At the r²SCAN level, trigonal SrRhAtO6 (P312, no. 149) shows a number of electrons in occupied 4d states per Rh atom of 7.0, a Rh 4d-band center vs. VBM (occupied states) of -2.87 eV, a number of electrons in occupied 6p states per At atom of 1.7, an At 6p-band center vs. VBM (occupied states) of -6.36 eV, a number of electrons in occupied 2p states per O atom of 4.9 and an O 2p-band center vs. VBM (occupied states) of -3.27 eV. According to r²SCAN shifted to the HSE06 gap, trigonal Gd6MgSi2S14 (P3, no. 143) has a photon energy hν at the 1 per micron onset of direct absorption of 3.17 eV, a theoretical onset–gap separation (E_onset − E_gap) of 0.24 eV, a photon energy hν at the 10 per micron onset of direct absorption of 3.45 eV, a direct contribution to the absorption coefficient at 589 nm of 0.00 per μm and a limiting efficiency of a 0.5-micrometre-thick solar cell based on the direct absorption spectrum of 2.7 %.